Calculated properties

Within r²SCAN+rVV10, Ba4AgTe3 (Pmmm, orthorhombic) is found to have an average QTAIM atomic volume of Ag of 49.0 Å³, an average QTAIM atomic volume of Ba of 30.7 Å³ and an average QTAIM atomic volume of Te of 55.8 Å³. TlWOCl4 (C2/m, monoclinic) was studied in r²SCAN+U+rVV10, where its average QTAIM atomic volume of Tl equals 28.3 Å³, its average QTAIM atomic volume of W equals 11.0 Å³, its average QTAIM atomic volume of O equals 13.4 Å³ and its average QTAIM atomic volume of Cl equals 27.6 Å³. Within r2SCAN, Ac2Ta2O7Cl2 (C2/m) is found to have an average QTAIM atomic volume of Ac of 20.3 Å³, an average QTAIM atomic volume of Ta of 9.6 Å³, an average QTAIM atomic volume of O of 13.5 Å³ and an average QTAIM atomic volume of Cl of 26.1 Å³. BaY2O2 (I4/mmm, tetragonal) was studied in r²SCAN+rVV10, where its average QTAIM atomic volume of Ba equals 42.9 Å³, its average QTAIM atomic volume of Y equals 34.4 Å³ and its average QTAIM atomic volume of O equals 16.1 Å³.